crystal	symmetry	case	functional	remark	result
aluminum nitride (AlN)	P6₃mc, No. 186	ordered alloy with Mn substituting for 1 of 8 Al atoms, wurtzite structure, neutral Al7MnN8 cell of symmetry P3m1, in shear on (10-10) along [-12-10], other stresses relaxed	HSE06 on r2SCAN geometries	not checked against measurements; earlier instabilities weren't tested	ideal shear strength (estimated at r2SCAN's peak strain) 13.5 GPa
silicon (Si)	Fd3̄m, No. 227	ordered alloy with Ga substituting for 1 of 16 Si atoms, neutral Si15Ga cell of symmetry F-43m, in shear on (111) along [11-2], other stresses relaxed	DFT (r2SCAN)	not checked against measurements; earlier instabilities weren't tested	ideal shear strength (first peak of the true stress) 8.47 GPa; engineering shear strain at the peak stress 31.5 %; change in the ideal shear strength from the pure host's -10.4 %